Calculated properties

## GaAl5O9 (P-3)
r2SCAN results
mean atomic volume: 8.7 Å3/atom

## orthorhombic Sb2S3 (100)/defect chalcopyrite ZnAl2Se4 (100) interface
r²SCAN+rVV10 results
interface separation energy: 0.378 J m-2
shortest interfacial contact distance: 2.24 Å
dipole potential step across the interface: -0.932 eV